DFT results

Formula, Symmetry, System, Method, Remark, Relative energy vs. Pm ordering [meV per atom]
GaAl3N4, P1, Cm order with 42% unlike pairs, SCAN, doubtful: it includes the strain energy of another functional's geometry, 0.954